- ZrRh$_2$Li (P4/mmm, No. 123): TPSS DOS within ~0.2 eV of E$_F$ 0.459 states/eV per atom, mean Fermi speed 5.028 10⁵ m/s
- Fe2Co (P-3m1), +3% biaxial strain in the (0001) plane, other dimensions held: LDA DOS within ~0.2 eV of E$_F$ 0.550 states/eV per atom, spin polarisation in the vicinity of the Fermi level -33.64 %, largest local spin magnetic moment μ$_{spin}$ 2.662 μ_B